According to r2SCAN+rVV10, Ra₅SnI₅ [C2/m, monoclinic] has a calculated band gap with SOC of 0.00 eV.

According to HSE06 hybrid DFT, Sr₃Zn₂In₂Ge₄ [P3̄m1, trigonal] has a calculated band gap with SOC of 0.00 eV.

At the r2SCAN meta-GGA level, Hf₂ZrSi₂ [P4/mbm, tetragonal] shows a calculated band gap with SOC of 0.00 eV.

At the HSE06 hybrid DFT level, ordered NiSb₀.₅As₀.₅ [Pbcm, orthorhombic] shows a calculated band gap with SOC of 0.00 eV.

According to r2SCAN meta-GGA, half-Heusler MgCuBi [F-43m] has a calculated band gap with SOC of 0.00 eV.

At the r2SCAN meta-GGA level, BaIn4Sn3 [P4/mmm] shows a calculated band gap with SOC of 0.00 eV.

According to r2SCAN meta-GGA, Rb₂YOs₃O₁₂ [R3̄m, rhombohedral] has a calculated band gap with SOC of 0.00 eV.

According to HSE06 hybrid DFT, Rb4La3ScSe8 [R-3m] has a calculated band gap with SOC of 2.53 eV.

According to r2SCAN+rVV10, La₆PTe₅ [C2/m, monoclinic] has a calculated band gap with SOC of 0.00 eV.

At the r2SCAN meta-GGA level, Ca2IrCuAl4 [Amm2] shows a calculated band gap with SOC of 0.00 eV.

At the r2SCAN meta-GGA level, PuRhGa [P6̄2m, hexagonal] shows a calculated band gap with SOC of 0.00 eV.

According to HSE06 hybrid DFT, KCuPaS₄ [P2₁/m, monoclinic] has a calculated band gap with SOC of 0.00 eV.

According to r2SCAN meta-GGA, Y2ScRhPd2Sn3 [Amm2] has a calculated band gap with SOC of 0.00 eV.

According to r2SCAN meta-GGA, SrIn₄Sn₄ [P4₂/nmc, tetragonal] has a calculated band gap with SOC of 0.00 eV.

At the r2SCAN+rVV10 level, Cu2SiTe4 [I-42m] shows a calculated band gap with SOC of 0.00 eV.

According to r2SCAN+rVV10, Cs4Y3ScTe8 [R-3m] has a calculated band gap with SOC of 1.11 eV.

According to r2SCAN+rVV10, K4Pu3TiSe8 [R-3m] has a calculated band gap with SOC of 0.00 eV.

According to HSE06 hybrid DFT, SrAu2(NH3)2 [C2/m] has a calculated band gap with SOC of 0.00 eV.

At the r2SCAN meta-GGA level, Sr₂Ni₅Sn₄ [C2/m, monoclinic] shows a calculated band gap with SOC of 0.00 eV.

According to r2SCAN+rVV10, AgSn₂GeAs₄ [I4̄2m, tetragonal] has a calculated band gap with SOC of 0.00 eV.

According to r2SCAN meta-GGA, Y₂IrSi₂ [C2/m, monoclinic] has a calculated band gap with SOC of 0.00 eV.

According to r2SCAN meta-GGA, La₂FeIr₃As₄ [P4̄m2, tetragonal] has a calculated band gap with SOC of 0.00 eV.

At the r2SCAN meta-GGA level, Hf3Pd4As4 [Pm] shows a calculated band gap with SOC of 0.00 eV.

According to r2SCAN meta-GGA, Pt3Ga2Sb [Cmcm] has a calculated band gap with SOC of 0.00 eV.